First-principles data

LaYNi4 (space group F-43m, #216) by r2SCAN => bulk modulus 118 GPa